First-principles data

m-hafnium(IV) oxide, bromine substituting for oxygen, charge +3, on the O site with 3 Hf at 2.04 to 2.14 Å, atom: Br with 2 O at 2.00 to 2.06 Å and 8 Hf at 2.55 to 3.51 Å, part of the defect | DFT-r2SCAN | ground-state Bader charge of Br 0.18 e
amorphous InGaZnO4, O atom (bonded to 1 In, 1 Ga and 2 Zn; 2.92 Å from the defect) at an O vacancy (charge 0; the missing O was bonded to 3 In and 1 Zn; nearest metals In at 1.5 Å, In at 2.0 Å, In at 2.4 Å, Zn at 2.5 Å and Zn at 3.1 Å) | DFT-r2SCAN (remark: such values missed their lab check; a learned potential made the glass) | C_Q(¹⁷O) 2.76 MHz | asymmetry parameter of the nuclear quadrupole interaction 0.57